DFT results

Crystal	Space group	System	Functional	Remark	Result
one H2O molecule on free-standing monolayer 1H-WSe2 with two Se vacancies, one in each face and as close as they can be	-	in the van der Waals well	r2SCAN+rVV10	the molecule can also react with the sheet	centre-of-mass distance to the sheet's mid-plane 3.63 Å; lateral dist. from CoM to defect center 0.13 Å; angle between the line from the molecule's O to the mean of its H and the normal that points away from the sheet 117 degrees; net Bader charge on the molecule -0.05 e; minimum distance between H of the molecule and W of the sheet 3.15 Å; longest O-H bond length in the molecule 0.972 Å
amorphous 1:2:1 indium-gallium-zinc oxide	-	Zn atom (bonded to 4 O; 3.82 Å from the defect) at an O vacancy (charge 0; the missing O was bonded to 1 In, 2 Ga and 1 Zn; nearest metals In at 1.4 Å, Ga at 1.8 Å, Zn at 2.5 Å, Ga at 2.5 Å and Ga at 3.5 Å)	HSE06 on r2SCAN geometries	such values missed their lab check; a learned potential made the glass	⁶⁷Zn quadrupolar coupling constant C_Q -22.8 MHz
SiO2 (amorphous, Si-CH3 surface density 4.1/nm²)	-	reaction Ru(tmm)(CO)3 → Ru(tmm)(CO)2* + CO (Ru(tmm)(CO)3 = tricarbonyl(trimethylenemethane)ruthenium), 1.45 nm² slab cell, gas phase at 10 Pa	transition-state theory on HSE06-D3(BJ)//r2SCAN+rVV10	not checked against measurements; may include the release of crowding strain; one patch of a glass that a learned potential made; the slab may have a lower form	Arrhenius-form activation energy for release of the gaseous product from the surface at 250 °C 0.17 eV; log10 of the rate coefficient for desorption of the gaseous product in s⁻¹ at 250 °C 11.9
Al	Fm-3m	defect pair of interstitial nitrogen and off-center fluorine substituting for aluminum, supercell with 108 lattice sites	RPBE on rescaled r2SCAN geometries	not checked against measurements; takes r2SCAN's k-mesh correction, which is too large for this functional; may include binding to the vacancy beside F; the interaction reaches far, so further shells and periodic images may matter; only an order of magnitude, with no vibrational entropy	log10 of the equilibrium association constant K = [XY]/([X][Y]) in dilute solution at 100 °C (pair and free-solute concentrations per host atom) 5.1; log10 of the equilibrium association constant K = [XY]/([X][Y]) in dilute solution at 400 °C (pair and free-solute concentrations per host atom) 3.2
otherwise H-terminated Si(001)-(2×1) with rebonded SB steps	-	reaction Si2H6(g) → SiH3* + SiH3* (dissociative adsorption) at the two atoms of the upper terrace's last dimer (bare Si and bare Si), surface supercell of 4.73 nm²	transition-state theory on r2SCAN+rVV10	this method missed its lab check on barriers	log10 of the rate in s⁻¹ per unoccupied site for gas-phase reactant at 1 Torr crossing the barrier at 400 °C 0.2; log10 of the rate in s⁻¹ per unoccupied site for gas-phase reactant at 1 Torr crossing the barrier at 600 °C 0.6; log10 of the rate in s⁻¹ per unoccupied site for gas-phase reactant at 1 Torr crossing the barrier at 800 °C 0.9; log10 of the rate in s⁻¹ per unoccupied site for gas-phase reactant at 1 Torr crossing the barrier at 1000 °C 1.1; common logarithm of the rate constant in s⁻¹ for the adsorbed reactant to cross the barrier at 400 °C 9.0; common logarithm of the rate constant in s⁻¹ for the adsorbed reactant to cross the barrier at 600 °C 9.8
low-density non-crystalline InGaZnO4 (mass density 4.75 g/cm³)	-	O atom (bonded to 1 In, 1 Ga and 1 Zn; 3.09 Å from the defect) at an O vacancy (charge +2; the missing O was bonded to 1 In and 2 Zn; nearest metals In at 2.3 Å, Zn at 2.5 Å, Zn at 2.8 Å, Ga at 3.2 Å and Ga at 3.4 Å)	r²SCAN	not checked against measurements; a learned potential made the glass; without the cell's charged background, about 0.2 eV higher per unit of positive charge; with the core hole its sign may differ	O 1s BE shift (initial state only) vs. mean O BE of the defect-free film 0.31 eV; ΔE_B(O 1s, initial state) with respect to the same site in the defect-free cell 0.41 eV
amorphous HfO2 with a surface OH density of 6.7 nm⁻²	-	C atom (bonded to H and 3 F) of intact adsorbed CHF3, surface coverage 0.84 nm⁻²	r2SCAN ΔSCF on r2SCAN+rVV10 geometries	not checked against measurements; one small patch, and a learned potential made the glass	C 1s binding energy shift vs. gaseous CHF3 (reference C bonded to H and 3 F) -1.74 eV; initial-state part of the C 1s shift (relative to C bonded to H and 3 F in gaseous CHF3) -0.12 eV; final-state (screening) part of the C 1s shift (relative to C bonded to H and 3 F in gaseous CHF3) -1.62 eV
F atom loss from gas-phase GeHF2Cl⁻ to give GeHFCl⁻	-	-	ωB97M-V//ωB97X-D3(BJ)	not checked against measurements	D(0 K) 3.49 eV
the gas-phase dissociation GaH2(SMe)⁺ → GaH2⁺ + SMe	-	-	ωB97M-V//ωB97X-D3(BJ)	not checked against measurements	D(0 K) 1.63 eV
single W-for-Co substitution 1.9 Å under the mixed Co–Si termination of CoSi2(110)	-	-	rev-vdW-DF2	this method missed its lab check on pure metals	ΔE for host + W(s) → host with W replacing one Co + Co(s, ferromagnetic) 2.57 eV
silicon–nitrogen bond rupture by H2O in a cluster model of polysilazane or hydrogen-rich nitride, SiH2(NH2)-NHSiH3, with assistance from H3PO4(aq)	-	1 M etchant, 3 more waters treated explicitly, associative channel	PBE0-D3(BJ)/SMD//B3LYP-D4	this method missed its lab check; in ωB97M-V/SMD it lies below a neighboring minimum, so is no barrier from that side	ΔG(TS4) vs. separated reactants (H transfer, 25 °C) -32.8 kJ mol⁻¹
2H-AlN	-	Ni_Al defect, charge state 0, 3 unpaired spins, defect concentration 1e20 cm⁻³, isotropic average	PBEsol (partly with r2SCAN force constants) + T-matrix and Boltzmann transport	the same calculation in r2SCAN missed its lab check; leaves out scattering by the defect's spin or reorientation	lattice thermal conductivity κ_L at 300 K in the mass-only approximation for defect scattering 201 W/(m·K); phonon thermal conductivity at 300 K with defect-induced force-constant changes but no mass difference 239 W/(m·K)
niobium nitride Nb2N	P-31m	Ag_Nb defect, chemical-potential range limited by precipitation of the pure elements or by vacancies forming spontaneously, without other compounds as competing phases	r²SCAN	not checked against measurements	dissolution energy of Ag from bulk Ag (Nb-rich) 3.29 eV; dissolution energy of Ag from bulk Ag (N-rich) 1.71 eV
an isolated pair of neutral He and Cl atoms	-	lowest electronic state found, spin-unrestricted	scalar-relativistic r2SCAN	-	total spin squared ⟨S²⟩ at an interatomic distance of 0.05 Å 0.75; total spin squared ⟨S²⟩ at an interatomic distance of 0.07 Å 0.75; total spin squared ⟨S²⟩ at an interatomic distance of 0.1 Å 0.75; total spin squared ⟨S²⟩ at an interatomic distance of 0.125 Å 0.75; total spin squared ⟨S²⟩ at an interatomic distance of 0.15 Å 0.75; total spin squared ⟨S²⟩ at an interatomic distance of 0.2 Å 0.75
one Pt atom on a substrate-free 1H-TaS2 single layer with an isolated S vacancy in the upper atomic plane of S	-	at the transition state for crossing the sheet	rev-vdW-DF2	-	out-of-plane position relative to the sheet centre plane 0.19 Å; Pt Bader charge -0.36 e; Hirshfeld magnetic moment of Pt 0.00 μ_B; total magnetic moment 0 μ_B; d_min(Pt–S) 2.31 Å; d_min(Pt–Ta) 2.64 Å
gas-phase reaction SnMe3(NC4H8) → SnMe3 + NC4H8	-	NC4H8: pyrrolidino	a collision-limit estimate on ωB97M(2)//PBE0-D3(BJ)	not checked against measurements	upper bound on log10(k∞/s⁻¹) at 200 °C -10.6; upper bound on log10(k∞/s⁻¹) at 300 °C -5.3; upper bound on log10(k∞/s⁻¹) at 400 °C -1.6
wurtzite Al0.67Sc0.33N carrying Zn on the cation sublattice at 2.08% site occupancy and O on the anion sublattice at 2.08% site occupancy	-	unstressed, disorder represented by a single Al31Sc16ZnN47O quasirandom cell	LDA	the same calculation in r2SCAN+rVV10 missed its lab check	high-frequency dielectric constant perpendicular to the c axis 5.36; high-frequency dielectric constant parallel to the c axis 5.72
α-MoSi2	-	P_Si defect	RPBE	not checked against measurements	P_min, lowest principal value of the elastic dipole tensor P_ij (P > 0 for expansion) -3.9 eV; P_2, elastic dipole tensor eigenvalue with P_1 ≤ P_2 ≤ P_3 (positive for expansion) 0.5 eV; largest principal value of the elastic dipole tensor (positive for lattice expansion) 0.5 eV
rutile SnO2	P4_2/mnm	Si_Sn defect, charge state 0	r²SCAN	-	average Bader charge of 4 O atoms 3.8 Å from the defect center -1.28 e
reaction MoHCl2(g) + e⁻ → MoHCl(g) + Cl⁻(g)	-	-	PBE0-D3(BJ)//ωB97X-D3(BJ)	not checked against measurements	thermodynamic threshold (T = 0 K) 0.40 eV
amorphous Si3N4 with 4.3 NH2 and 4.3 NH per nm²	-	reaction N-H* + Mo(NMe2)4 → N-Mo(NMe2)3* + HNMe2 (Mo(NMe2)4 = tetrakis(dimethylamido)molybdenum), 1.16 nm² cell, gas at 10 Pa	transition-state theory on HSE06-D3(BJ)//r2SCAN+rVV10	r2SCAN+rVV10 missed its lab check on sticking probabilities; a structure isn't fully relaxed; its edge-sharing tetrahedra may be unusually reactive; one patch of a glass that a learned potential made; the slab has a lower form	log10(k_rev/s⁻¹) at 250 °C 12.1
the reaction Rh(cod)Cp(g) + 35/2 HCHO(g) → Rh(s) + 35/2 CO(g) + 13 CH4(g)	-	cod: 1,5-cyclooctadiene	RPBE//rev-vdW-DF2	this method missed its lab check, putting depositions too far uphill	electronic energy change of the reaction, ΔE -9.72 eV; reaction free energy at 200 °C with each gas at 1 bar -18.44 eV; reaction free energy at 300 °C with each gas at 1 bar -20.16 eV; reaction free energy at 400 °C with each gas at 1 bar -21.85 eV
Si2N2O (amorphous)	-	reaction Si-O + HCl → Si-Cl + H-O of one molecule with one Si-O bond, in the cleavage product of one 1.63 Å bond selected for a low saddle-point energy, between the attacked Si (bonded to 3 O, 1 N) and the leaving O (bonded to 2 Si, bond angle 122°)	r2SCAN+rVV10	a learned potential made the glass; the attacked bond doesn't fully break	Bader effective charge of the Si being attacked 3.14 e; leaving O Bader charge -1.53 e; Bader charge on the Cl atom of the molecule -0.74 e; q_Bader(transferred H) 0.68 e
Ru(0001), with a quarter layer of O in hcp hollows (2×2)	-	I atom (bonded to Ti, and to Ru of the surface) of intact adsorbed TiI4, coverage 0.99 per nm²	r2SCAN ΔSCF on r2SCAN+rVV10 geometries	not checked against measurements; partly dissociated, with a bond stretched by over 18%; at best metastable, as a reacted form is lower; a bond of the surface opens	core-level I 3d5/2 binding-energy shift (relative to I bonded to Ti in gaseous titanium tetraiodide, after adding the adsorbate-free surface's work function) -1.62 eV; initial-state part of the I 3d5/2 shift (relative to I bonded to Ti in gaseous titanium tetraiodide, after adding the adsorbate-free surface's work function) 0.57 eV; final-state (screening) part of the I 3d5/2 shift (relative to I bonded to Ti in gaseous titanium tetraiodide, after adding the adsorbate-free surface's work function) -2.19 eV